Relaxed structures from a DFT study of B on Si's site next to a vacancy of N in Si3N4 (P63/m)

They can include metastable forms and reference structures, such as a clean host or a free molecule. Learned potentials proposed many of the starting structures, and made any amorphous part.

A periodic cell (BN95Si71, charge -2), relaxed in HSE06:
167
Lattice="0 -13.173 0 11.4082 -6.5865 0 -3.8027 6.5865 11.6245" pbc="T T T"
N 8.657 -15.371 0.729
Si 5.359 -14.878 0.723
Si 10.035 -14.323 0.732
N 5.203 -13.068 0.722
N 1.366 -11.196 0.729
N 8.963 -11.217 0.729
Si -0.198 -10.48 0.732
Si 7.373 -10.513 0.724
N 0.021 -8.756 0.731
N 4.811 -8.808 0.723
N 7.57 -8.796 0.724
Si 1.613 -8.06 0.728
Si 9.162 -8.119 0.729
Si 6.193 -7.747 0.719
N 9.031 -6.388 0.732
N 1.461 -6.326 0.726
N 5.231 -4.595 0.721
Si 3.317 -3.053 0.724
N 0.777 -1.971 0.729
B 2.149 -1.235 0.728
N 2.321 -13.471 2.06
Si 2.189 -11.757 2.143
Si 1.438 -5.318 2.145
Si 5.998 -5.056 2.118
N 2.734 -4.165 2.127
N 10.397 -17.57 2.186
Si 7.846 -15.871 2.189
N 6.29 -15.141 2.201
N 10.002 -13.376 2.191
Si 5.167 -12.079 2.151
Si 9.818 -11.647 2.182
N 3.782 -11.033 2.172
N 6.568 -11.027 2.175
Si 3.999 -9.313 2.172
N 9.938 -8.596 2.209
N 2.441 -8.546 2.173
N 6.187 -6.808 2.179
Si 8.997 -5.435 2.189
N -0.014 -4.364 2.171
N 7.63 -4.405 2.213
Si 0.149 -2.627 2.166
Si 2.4 -1.162 3.537
Si 5.422 -14.689 3.617
Si 10.042 -14.325 3.648
N 5.224 -12.971 3.639
N 1.377 -11.233 3.615
N 8.968 -11.218 3.643
Si -0.189 -10.491 3.633
Si 7.376 -10.517 3.629
N 0.027 -8.764 3.641
N 4.808 -8.791 3.624
Si 1.615 -8.064 3.614
Si 6.198 -7.75 3.621
N 1.471 -6.326 3.591
N 5.173 -4.626 3.615
Si 3.606 -3.882 3.572
N 0.974 -2.15 3.627
N 3.825 -2.168 3.555
N 8.653 -15.357 3.651
N 7.57 -8.798 3.655
Si 9.154 -8.116 3.654
N 9.024 -6.385 3.652
N 2.397 -0.223 5.04
Si 5.179 -12.021 5.083
Si 2.208 -11.675 5.068
N 3.796 -10.983 5.087
N 6.584 -11.005 5.097
Si 4.007 -9.269 5.081
N 2.434 -8.536 5.076
N -1.396 -6.794 5.11
N 6.184 -6.797 5.079
Si 1.4 -5.402 5.06
Si 8.994 -5.422 5.096
Si -1.591 -5.068 5.096
Si 6.006 -5.067 5.063
N -0.002 -4.386 5.081
N 2.796 -4.377 5.057
N 7.605 -4.391 5.098
Si 0.197 -2.665 5.074
Si 7.825 -2.675 5.094
N -1.399 -1.978 5.103
N 6.239 -1.967 5.086
N -1.011 2.191 5.093
N 5.214 -12.965 6.541
N 1.378 -11.214 6.531
Si 7.397 -10.499 6.546
N 4.823 -8.768 6.532
N 7.605 -8.779 6.549
Si 1.601 -8.091 6.532
Si 6.222 -7.741 6.534
N 1.419 -6.366 6.515
N 5.179 -4.62 6.53
Si 3.596 -3.908 6.518
N 1.008 -2.173 6.531
N 3.801 -2.191 6.51
Si 5.392 -1.518 6.529
Si 2.415 -1.155 6.506
N 8.623 -15.34 6.554
N 8.979 -11.216 6.556
Si -0.198 -10.491 6.553
N 0.013 -8.774 6.559
Si 9.194 -8.094 6.556
Si -1.375 -7.74 6.577
N 9.029 -6.364 6.56
Si 5.185 -12.016 7.997
N 3.8 -10.982 7.985
N 6.591 -10.99 8.003
Si 4.02 -9.267 7.991
N 2.439 -8.548 7.981
N -1.399 -6.808 8.043
N 6.205 -6.789 7.988
Si 1.378 -5.43 7.982
Si -1.593 -5.087 8.018
Si 6.015 -5.062 7.988
N -0.007 -4.394 7.983
N 2.783 -4.413 7.971
N 7.607 -4.384 7.999
Si 0.203 -2.679 7.987
Si 7.806 -2.663 8.007
N -1.374 -1.952 8.005
N 6.208 -1.982 7.983
N 2.38 -0.216 7.974
Si -2.399 1.187 8.016
Si 2.202 1.513 8.001
N -1.004 2.214 8.012
N 4.85 -8.773 9.431
N 7.631 -8.765 9.449
Si 6.237 -7.739 9.445
N 1.423 -6.381 9.427
N 5.166 -4.628 9.44
Si 3.573 -3.929 9.442
N 1.004 -2.203 9.444
N 3.767 -2.211 9.414
Si 5.352 -1.532 9.43
Si 2.395 -1.163 9.438
N 5.219 0.198 9.44
Si 7.415 -10.492 9.458
N 0.025 -8.753 9.52
Si 1.621 -8.1 9.452
Si -1.401 -7.748 9.546
N -2.426 -4.647 9.469
Si -2.189 -1.478 9.467
N -2.33 0.261 9.485
N 1.371 1.958 9.452
Si -0.194 2.704 9.5
N -2.827 4.439 9.456
Si 5.194 -12.023 10.9
N 3.827 -10.992 10.868
N 6.594 -10.985 10.904
Si 4.043 -9.285 10.893
N 2.488 -8.553 10.869
N 6.198 -6.788 10.898
Si 1.365 -5.491 10.918
Si -1.613 -5.17 10.94
Si 6.016 -5.059 10.901
N -0.021 -4.446 10.901
N 2.766 -4.44 10.897
N 7.592 -4.364 10.908
Si 0.197 -2.726 10.898
Si 7.755 -2.627 10.916
N -1.362 -1.959 10.906
N 6.136 -2.01 10.876
N 2.384 -0.223 10.884
Si -2.364 1.269 10.931
Si 2.195 1.529 10.949
N -1.068 2.422 10.945
N -1.48 -6.884 11.022

A periodic cell (BN95Si71), relaxed in HSE06:
167
Lattice="0 -13.173 0 11.4082 -6.5865 0 -3.8027 6.5865 11.6245" pbc="T T T"
N 8.587 -15.317 0.726
Si 5.215 -14.675 0.725
Si 2.626 -14.352 0.726
Si 10.013 -14.322 0.727
N 5.237 -12.927 0.722
N 1.369 -11.209 0.73
N 9.005 -11.187 0.723
Si -0.223 -10.512 0.734
Si 7.411 -10.497 0.719
N -0.025 -8.797 0.73
N 4.822 -8.754 0.728
N 7.623 -8.78 0.722
Si 1.569 -8.134 0.728
Si 9.215 -8.097 0.726
Si 6.236 -7.747 0.726
N 1.36 -6.42 0.726
N 8.999 -6.373 0.73
N 5.071 -4.667 0.726
B 3.611 -4.558 0.726
N 1.149 -2.183 0.724
N 2.889 -4.538 2.039
N 6.142 -15.165 2.143
N 10.375 -17.584 2.192
Si 7.759 -15.827 2.159
N 2.44 -13.378 2.179
N 9.999 -13.369 2.179
Si 5.191 -12.001 2.179
Si 2.217 -11.657 2.179
Si 9.841 -11.639 2.178
N 3.804 -10.967 2.185
N 6.6 -10.988 2.177
Si 4.011 -9.254 2.182
N 2.417 -8.566 2.181
N 10.075 -8.538 2.168
N 6.201 -6.795 2.177
Si 1.395 -5.445 2.151
Si 8.964 -5.42 2.182
Si 5.992 -5.073 2.17
N 0.033 -4.378 2.172
N 7.574 -4.379 2.155
Si 0.264 -2.66 2.157
Si 3.607 -3.949 3.536
N 3.783 -2.219 3.542
N 8.582 -15.327 3.612
Si 5.37 -14.696 3.616
Si 10.008 -14.327 3.625
N 5.213 -12.967 3.63
N 1.367 -11.215 3.633
N 8.997 -11.193 3.63
Si -0.218 -10.503 3.646
Si 7.408 -10.493 3.63
N -0.016 -8.784 3.641
N 4.821 -8.755 3.637
N 7.622 -8.777 3.624
Si 1.579 -8.109 3.632
Si 9.216 -8.098 3.623
Si 6.233 -7.743 3.633
N 1.407 -6.382 3.617
N 9.009 -6.373 3.636
N 5.188 -4.628 3.626
N 1.031 -2.179 3.633
Si 2.424 -1.154 3.624
N 2.793 -4.413 5.023
Si 5.185 -12.016 5.084
Si 2.208 -11.656 5.088
N 3.801 -10.977 5.089
N 6.592 -10.995 5.081
Si 4.008 -9.259 5.089
N 2.416 -8.562 5.086
N -1.416 -6.795 5.084
N 6.201 -6.796 5.087
Si 1.387 -5.431 5.066
Si 8.986 -5.428 5.095
Si -1.588 -5.068 5.087
Si 6.017 -5.071 5.08
N 0.004 -4.392 5.084
N 7.605 -4.389 5.079
Si 0.213 -2.676 5.082
Si 7.8 -2.671 5.075
N -1.368 -1.961 5.084
N 6.208 -1.976 5.073
N 2.402 -0.21 5.082
N -1.02 2.18 5.111
N 8.613 -15.346 6.53
N 5.213 -12.965 6.539
N 1.37 -11.212 6.546
N 8.982 -11.206 6.542
Si 7.397 -10.499 6.539
N 4.809 -8.757 6.548
N 7.605 -8.782 6.537
Si 1.583 -8.105 6.541
Si 9.198 -8.103 6.539
Si -1.389 -7.743 6.538
Si 6.22 -7.744 6.542
N 1.417 -6.377 6.526
N 5.177 -4.62 6.527
Si 3.591 -3.916 6.497
N 1.018 -2.177 6.538
N 3.801 -2.198 6.512
Si 5.391 -1.518 6.535
Si 2.421 -1.158 6.535
Si -0.215 -10.502 6.579
N -0.008 -8.783 6.566
N 9.019 -6.376 6.551
Si 5.182 -12.016 7.994
N 3.801 -10.975 7.999
N 6.585 -10.996 7.993
Si 3.996 -9.256 8.002
N 2.403 -8.564 8.002
N -1.403 -6.797 7.994
N 6.188 -6.795 7.995
Si 1.387 -5.429 7.982
Si -1.59 -5.069 7.997
Si 6.014 -5.068 7.984
N 0.002 -4.391 7.993
N 2.792 -4.407 7.968
N 7.606 -4.392 7.987
Si 0.209 -2.674 7.993
Si 7.815 -2.676 7.99
N -1.38 -1.972 7.996
N 6.234 -1.962 7.99
N 2.401 -0.21 7.989
Si -2.418 1.156 8.01
Si 2.214 1.515 7.995
N -1.013 2.175 8.054
N 7.591 -8.784 9.447
N 1.413 -6.379 9.438
N 5.192 -4.607 9.44
Si 3.604 -3.907 9.427
N 1.021 -2.17 9.445
N 3.818 -2.191 9.441
Si -2.222 -1.522 9.449
Si 2.431 -1.156 9.444
N 1.384 1.958 9.449
N -2.774 4.408 9.44
Si 7.39 -10.503 9.451
N -0.02 -8.805 9.535
N 4.779 -8.74 9.465
Si 1.567 -8.109 9.458
Si -1.38 -7.741 9.452
Si 6.206 -7.74 9.453
N -2.433 -4.628 9.452
Si 5.412 -1.513 9.453
N -2.397 0.205 9.459
N 5.204 0.213 9.451
Si -0.196 2.637 9.541
Si 5.161 -12.007 10.904
N 3.771 -10.965 10.924
N 6.572 -10.999 10.901
Si 3.956 -9.24 10.917
N 2.338 -8.579 10.931
N -1.362 -6.792 10.898
N 6.196 -6.783 10.899
Si 1.389 -5.415 10.889
Si -1.585 -5.071 10.905
Si 6.038 -5.053 10.893
N 0.002 -4.381 10.895
N 2.798 -4.401 10.884
N 7.638 -4.378 10.901
Si 0.209 -2.667 10.899
N -1.385 -1.979 10.9
N 6.271 -1.951 10.908
N 2.399 -0.209 10.9
Si -2.408 1.141 10.926
Si 2.189 1.513 10.906
Si -3.54 3.927 10.916
N -0.914 2.049 11.038

A periodic cell (BN95Si71, charge +2), relaxed in HSE06:
167
Lattice="0 -13.173 0 11.4082 -6.5865 0 -3.8027 6.5865 11.6245" pbc="T T T"
Si 11.161 -17.094 0.737
N 8.601 -15.325 0.725
Si 6.013 -14.401 0.722
Si 10.039 -14.317 0.726
Si 1.852 -13.932 0.729
N 5.249 -12.932 0.719
N 1.346 -11.247 0.732
N 8.988 -11.206 0.721
Si 7.406 -10.497 0.715
N -0.017 -8.805 0.732
N 4.821 -8.751 0.727
N 7.605 -8.788 0.72
Si 1.573 -8.133 0.729
Si 9.193 -8.122 0.727
Si 6.231 -7.744 0.724
N 1.358 -6.425 0.727
N 9.032 -6.397 0.733
B 3.615 -4.561 0.726
N 5.081 -4.649 0.725
N 0.955 -2.142 0.727
N 2.886 -4.532 2.031
N 10.368 -17.581 2.2
Si 7.885 -15.905 2.206
N 6.312 -15.102 2.194
N 9.99 -13.382 2.182
N 2.327 -13.325 2.199
Si 5.185 -11.973 2.208
Si 9.822 -11.658 2.179
Si 2.208 -11.564 2.218
N 3.806 -10.957 2.169
N 6.6 -11 2.175
Si 4.017 -9.231 2.18
N 2.413 -8.583 2.179
N 10.025 -8.565 2.188
N 6.198 -6.797 2.174
Si 1.401 -5.453 2.151
Si 8.981 -5.457 2.192
Si 5.994 -5.08 2.166
N 0.02 -4.404 2.167
N 7.594 -4.414 2.154
Si 0.177 -2.704 2.212
Si 3.613 -3.945 3.519
N 3.801 -2.202 3.464
N 8.653 -15.371 3.645
Si 5.381 -14.681 3.621
Si 10.037 -14.32 3.644
N 5.186 -12.961 3.622
N 8.991 -11.201 3.63
Si 7.406 -10.497 3.636
N -0.001 -8.775 3.645
N 4.818 -8.755 3.633
N 7.604 -8.783 3.631
Si 1.591 -8.107 3.638
Si 9.192 -8.108 3.648
Si 6.226 -7.74 3.634
N 1.417 -6.382 3.614
N 5.205 -4.598 3.616
N 1.021 -2.192 3.626
Si 2.415 -1.175 3.627
N 1.363 -11.174 3.656
Si -0.232 -10.483 3.666
N 9.018 -6.383 3.65
N 2.798 -4.398 5.007
Si 5.181 -12.013 5.093
Si 2.205 -11.653 5.101
N 3.797 -10.978 5.082
N 6.589 -11.003 5.08
Si 4.009 -9.258 5.086
N 2.423 -8.559 5.09
N -1.407 -6.791 5.095
N 6.198 -6.789 5.08
Si 1.395 -5.426 5.059
Si 8.991 -5.429 5.108
Si -1.586 -5.066 5.088
Si 6.02 -5.065 5.077
N 0.007 -4.392 5.08
N 7.609 -4.389 5.082
Si 0.209 -2.679 5.096
Si 7.816 -2.676 5.09
N -1.372 -1.97 5.093
N 6.224 -1.965 5.061
N 2.396 -0.213 5.067
N -1.019 2.185 5.125
N 8.62 -15.341 6.541
N 5.209 -12.969 6.536
N 8.981 -11.209 6.539
Si 7.396 -10.498 6.536
N 4.816 -8.759 6.536
N 7.606 -8.781 6.537
Si 1.592 -8.1 6.542
Si 9.198 -8.102 6.548
Si -1.382 -7.74 6.549
Si 6.224 -7.74 6.534
N 1.421 -6.373 6.519
N 5.18 -4.612 6.522
Si 3.594 -3.913 6.487
N 1.022 -2.177 6.54
N 3.803 -2.194 6.49
Si 5.394 -1.519 6.526
Si 2.422 -1.155 6.533
N 1.371 -11.21 6.555
Si -0.211 -10.497 6.592
N 0.001 -8.778 6.588
N 9.027 -6.374 6.561
Si 5.184 -12.02 7.989
N 3.804 -10.977 7.997
N 6.585 -10.999 7.988
Si 4.013 -9.263 7.984
N 2.42 -8.552 8.008
N -1.403 -6.799 8.016
N 6.192 -6.789 7.985
Si 1.384 -5.422 7.965
Si -1.592 -5.065 7.988
Si 6.016 -5.064 7.977
N -0.001 -4.39 7.996
N 2.791 -4.41 7.958
N 7.61 -4.391 7.994
Si 0.209 -2.671 7.991
Si 7.813 -2.679 7.984
N -1.374 -1.97 7.998
N 6.23 -1.972 7.981
N 2.397 -0.206 7.988
Si -2.41 1.161 8.017
Si 2.216 1.518 8
N -1.008 2.193 8.072
Si 7.375 -10.484 9.438
N 4.851 -8.787 9.43
N 7.605 -8.775 9.45
Si 1.58 -8.093 9.448
Si 6.234 -7.733 9.434
N 1.39 -6.372 9.438
N -2.436 -4.587 9.434
N 5.187 -4.613 9.436
Si 3.603 -3.911 9.412
N 1.018 -2.17 9.445
N 3.801 -2.197 9.426
Si -2.211 -1.52 9.446
Si 5.388 -1.524 9.43
Si 2.424 -1.154 9.438
N 5.211 0.2 9.442
Si -1.387 -7.761 9.455
N -2.387 0.205 9.464
N 1.4 1.986 9.46
N -2.783 4.397 9.453
N -0.001 -8.787 9.615
Si -0.19 2.643 9.559
N 3.791 -11.001 10.925
N 6.566 -10.997 10.899
Si 4.083 -9.319 10.869
N 2.511 -8.515 10.875
N 6.185 -6.795 10.894
N -1.473 -6.739 10.884
Si 1.384 -5.386 10.854
Si 6.018 -5.071 10.889
Si -1.593 -4.978 10.871
N 0.005 -4.371 10.909
N 2.798 -4.412 10.879
N 7.625 -4.403 10.907
Si 7.782 -2.704 10.867
Si 0.215 -2.645 10.898
N -1.388 -1.996 10.905
N 6.221 -1.98 10.889
N 2.396 -0.211 10.898
Si -2.402 1.134 10.926
Si 5.178 1.128 10.9
Si 2.191 1.506 10.91
N -0.918 2.056 11.047

A periodic cell (BN95Si71, charge +1, net moment 1 μB), relaxed in HSE06:
167
Lattice="0 -13.173 0 11.4082 -6.5865 0 -3.8027 6.5865 11.6245" pbc="T T T"
N 8.617 -15.338 0.725
Si 5.521 -14.589 0.723
Si 10.028 -14.318 0.725
Si 2.311 -14.206 0.727
N 5.223 -12.923 0.72
N 1.365 -11.195 0.73
N 8.997 -11.192 0.721
Si -0.234 -10.501 0.734
Si 7.408 -10.496 0.716
N -0.017 -8.793 0.73
N 4.822 -8.751 0.727
N 7.614 -8.782 0.72
Si 1.574 -8.129 0.727
Si 9.204 -8.106 0.726
Si 6.234 -7.743 0.725
N 1.36 -6.418 0.725
N 9.013 -6.382 0.731
B 3.613 -4.553 0.725
N 5.078 -4.65 0.725
N 1.052 -2.172 0.725
N 2.887 -4.53 2.034
Si 1.398 -5.446 2.15
N 10.374 -17.581 2.195
Si 7.829 -15.861 2.175
N 6.229 -15.133 2.168
N 9.995 -13.372 2.179
N 2.383 -13.348 2.19
Si 5.184 -11.984 2.195
Si 2.207 -11.604 2.191
Si 9.831 -11.647 2.177
N 3.803 -10.959 2.179
N 6.598 -10.994 2.174
Si 4.014 -9.24 2.181
N 2.418 -8.566 2.18
N 10.05 -8.548 2.177
N 6.199 -6.793 2.175
Si 8.975 -5.435 2.185
Si 5.995 -5.073 2.167
N 0.025 -4.389 2.171
N 7.585 -4.392 2.154
Si 0.218 -2.68 2.187
Si 3.611 -3.945 3.526
N 3.793 -2.206 3.5
N 8.616 -15.344 3.625
Si 5.379 -14.687 3.622
Si 10.023 -14.32 3.632
N 5.199 -12.962 3.627
N 1.366 -11.194 3.643
N 8.993 -11.194 3.629
Si 7.406 -10.493 3.631
N -0.008 -8.777 3.642
N 4.821 -8.754 3.635
N 7.613 -8.778 3.625
Si 1.586 -8.104 3.633
Si 9.204 -8.1 3.635
Si 6.23 -7.739 3.632
N 1.412 -6.378 3.615
N 9.014 -6.375 3.641
N 5.196 -4.61 3.62
N 1.027 -2.182 3.63
Si 2.419 -1.16 3.631
Si -0.224 -10.491 3.654
N 2.795 -4.401 5.014
Si 5.183 -12.011 5.089
Si 2.207 -11.65 5.093
N 3.8 -10.974 5.086
N 6.59 -10.996 5.08
Si 4.009 -9.256 5.087
N 2.42 -8.557 5.086
N -1.411 -6.79 5.087
N 6.2 -6.79 5.083
Si 1.39 -5.424 5.061
Si 8.989 -5.426 5.1
Si -1.587 -5.064 5.086
Si 6.019 -5.066 5.077
N 0.005 -4.389 5.082
N 7.607 -4.386 5.079
Si 0.211 -2.674 5.089
Si 7.81 -2.671 5.08
N -1.37 -1.962 5.088
N 6.217 -1.968 5.069
N 2.4 -0.208 5.077
N -1.02 2.186 5.117
N 8.617 -15.341 6.533
N 5.211 -12.964 6.537
N 1.371 -11.207 6.55
N 8.982 -11.204 6.539
Si 7.397 -10.495 6.537
N 4.814 -8.755 6.541
N 7.606 -8.778 6.535
Si 1.589 -8.099 6.539
Si 9.198 -8.099 6.543
Si -1.385 -7.738 6.54
Si 6.223 -7.739 6.537
N 1.419 -6.372 6.521
N 5.179 -4.613 6.524
Si 3.593 -3.911 6.491
N 1.02 -2.174 6.539
N 3.802 -2.193 6.5
Si 5.393 -1.516 6.531
Si 2.422 -1.153 6.536
Si -0.213 -10.496 6.584
N -0.003 -8.777 6.577
N 9.024 -6.372 6.555
Si 5.183 -12.015 7.992
N 3.803 -10.973 7.997
N 6.585 -10.994 7.99
Si 4.006 -9.257 7.993
N 2.413 -8.556 8.001
N -1.402 -6.794 8.001
N 6.191 -6.789 7.989
Si 1.385 -5.423 7.972
Si -1.591 -5.063 7.992
Si 6.015 -5.063 7.98
N 0.001 -4.387 7.993
N 2.791 -4.406 7.963
N 7.608 -4.388 7.989
Si 0.209 -2.669 7.992
Si 7.814 -2.675 7.985
N -1.377 -1.968 7.996
N 6.232 -1.964 7.986
N 2.4 -0.205 7.989
Si -2.414 1.162 8.012
Si 2.215 1.52 7.996
N -1.01 2.188 8.062
Si 7.383 -10.491 9.445
N 4.813 -8.759 9.448
N 7.599 -8.777 9.447
Si 1.576 -8.099 9.447
Si -1.384 -7.747 9.446
Si 6.221 -7.734 9.443
N 1.4 -6.374 9.436
N -2.434 -4.606 9.443
N 5.189 -4.607 9.437
Si 3.603 -3.907 9.42
N 1.021 -2.168 9.444
N 3.81 -2.192 9.434
Si -2.216 -1.517 9.447
Si 5.4 -1.515 9.441
Si 2.428 -1.152 9.442
N 5.207 0.209 9.447
N -2.778 4.406 9.444
N -2.391 0.209 9.46
N 1.392 1.975 9.453
Si -0.193 2.642 9.549
N -0.01 -8.792 9.576
Si 5.171 -12.022 10.902
N 3.782 -10.979 10.923
N 6.572 -10.996 10.9
Si 4.026 -9.274 10.898
N 2.426 -8.546 10.902
N -1.419 -6.762 10.888
N 6.191 -6.786 10.895
Si 1.383 -5.397 10.868
Si 6.027 -5.06 10.89
Si -1.595 -5.018 10.894
N 0.001 -4.372 10.899
N 2.796 -4.406 10.881
N 7.63 -4.389 10.901
Si 0.212 -2.653 10.897
Si 7.823 -2.68 10.888
N -1.383 -1.978 10.9
N 6.247 -1.963 10.899
N 2.396 -0.207 10.899
Si -2.406 1.141 10.925
Si 2.192 1.513 10.907
N -0.916 2.057 11.042

A periodic cell (BN95Si71), relaxed in HSE06:
167
Lattice="0 -13.173 0 11.4082 -6.5865 0 -3.8027 6.5865 11.6245" pbc="T T T"
N 8.587 -15.315 0.725
Si 5.215 -14.673 0.724
Si 2.626 -14.351 0.725
Si 10.013 -14.321 0.725
N 5.238 -12.926 0.721
N 1.369 -11.207 0.729
N 9.005 -11.186 0.722
Si -0.223 -10.51 0.733
Si 7.411 -10.496 0.717
N -0.025 -8.795 0.729
N 4.822 -8.753 0.727
N 7.624 -8.779 0.721
Si 1.569 -8.132 0.727
Si 9.215 -8.095 0.725
Si 6.236 -7.746 0.725
N 1.36 -6.418 0.725
N 9 -6.372 0.729
N 5.072 -4.665 0.724
B 3.612 -4.557 0.725
N 1.15 -2.182 0.723
N 2.89 -4.537 2.038
N 6.142 -15.163 2.142
Si 1.396 -5.444 2.15
N 10.375 -17.583 2.191
Si 7.759 -15.825 2.158
N 2.441 -13.377 2.177
N 9.999 -13.368 2.178
Si 5.192 -12 2.178
Si 2.217 -11.656 2.178
Si 9.842 -11.638 2.177
N 3.805 -10.966 2.184
N 6.6 -10.987 2.176
Si 4.011 -9.252 2.181
N 2.417 -8.565 2.179
N 10.075 -8.536 2.167
N 6.201 -6.794 2.176
Si 8.964 -5.419 2.181
Si 5.992 -5.072 2.168
N 0.034 -4.377 2.171
N 7.574 -4.377 2.153
Si 0.264 -2.658 2.156
Si 3.608 -3.948 3.534
N 3.784 -2.217 3.541
N 8.582 -15.326 3.61
Si 5.371 -14.695 3.615
Si 10.008 -14.325 3.624
N 5.214 -12.965 3.628
N 1.368 -11.214 3.632
N 8.997 -11.191 3.629
Si -0.217 -10.502 3.645
Si 7.409 -10.492 3.628
N -0.016 -8.782 3.639
N 4.822 -8.754 3.636
N 7.622 -8.776 3.622
Si 1.579 -8.108 3.63
Si 9.217 -8.097 3.622
Si 6.234 -7.741 3.631
N 1.407 -6.38 3.616
N 9.009 -6.371 3.634
N 5.188 -4.626 3.625
N 1.031 -2.177 3.631
Si 2.424 -1.153 3.623
N 2.793 -4.411 5.022
Si 5.186 -12.015 5.082
Si 2.209 -11.655 5.087
N 3.801 -10.975 5.088
N 6.592 -10.994 5.08
Si 4.008 -9.258 5.088
N 2.417 -8.56 5.085
N -1.416 -6.794 5.083
N 6.201 -6.795 5.086
Si 1.387 -5.429 5.065
Si 8.987 -5.427 5.094
Si -1.587 -5.066 5.086
Si 6.018 -5.07 5.078
N 0.004 -4.391 5.083
N 7.605 -4.387 5.077
Si 0.214 -2.675 5.081
Si 7.8 -2.669 5.074
N -1.367 -1.959 5.083
N 6.209 -1.974 5.072
N 2.402 -0.209 5.081
N -1.02 2.181 5.11
N 8.613 -15.345 6.528
N 5.213 -12.963 6.537
N 1.37 -11.21 6.545
N 8.983 -11.205 6.541
Si 7.397 -10.497 6.538
N 4.809 -8.755 6.547
N 7.606 -8.78 6.536
Si 1.584 -8.104 6.54
Si 9.198 -8.102 6.538
Si -1.389 -7.742 6.537
Si 6.221 -7.742 6.541
N 1.417 -6.376 6.525
N 9.02 -6.375 6.55
N 5.177 -4.619 6.526
Si 3.592 -3.914 6.496
N 1.018 -2.176 6.537
N 3.801 -2.197 6.511
Si 5.391 -1.517 6.534
Si 2.421 -1.157 6.534
Si -0.214 -10.5 6.578
N -0.007 -8.782 6.565
Si 5.182 -12.014 7.992
N 3.802 -10.973 7.998
N 6.586 -10.994 7.992
Si 3.996 -9.255 8.001
N 2.403 -8.563 8
N -1.402 -6.796 7.993
N 6.189 -6.793 7.993
Si 1.387 -5.428 7.981
Si -1.59 -5.068 7.996
Si 6.015 -5.066 7.983
N 0.002 -4.39 7.991
N 2.792 -4.406 7.967
N 7.606 -4.39 7.986
Si 0.21 -2.672 7.992
Si 7.816 -2.675 7.989
N -1.379 -1.97 7.994
N 6.234 -1.961 7.988
N 2.401 -0.208 7.988
Si -2.418 1.158 8.009
Si 2.214 1.516 7.993
N -1.012 2.177 8.052
N 7.591 -8.782 9.446
N 1.413 -6.378 9.437
N 5.193 -4.605 9.439
Si 3.604 -3.905 9.426
N 1.021 -2.169 9.444
N 3.819 -2.189 9.44
Si -2.222 -1.52 9.447
Si 2.431 -1.154 9.443
N 5.204 0.214 9.45
N 1.384 1.959 9.447
N -2.774 4.41 9.438
Si 7.39 -10.502 9.45
N -0.02 -8.803 9.534
N 4.779 -8.739 9.464
Si 1.567 -8.108 9.457
Si -1.38 -7.74 9.451
Si 6.206 -7.739 9.451
N -2.432 -4.626 9.451
Si 5.413 -1.511 9.451
N -2.396 0.207 9.458
Si -0.196 2.639 9.54
Si 5.161 -12.006 10.903
N 3.771 -10.964 10.923
N 6.572 -10.997 10.9
Si 3.956 -9.239 10.916
N 2.339 -8.577 10.93
N -1.362 -6.79 10.897
N 6.196 -6.781 10.897
Si 1.39 -5.413 10.888
Si -1.585 -5.069 10.904
Si 6.038 -5.051 10.892
N 0.003 -4.379 10.894
N 2.798 -4.4 10.882
N 7.639 -4.377 10.9
Si 0.209 -2.666 10.898
N -1.385 -1.977 10.899
N 6.272 -1.95 10.906
N 2.399 -0.207 10.899
Si -2.408 1.143 10.924
Si 2.189 1.515 10.905
Si -3.539 3.928 10.915
N -0.914 2.05 11.036
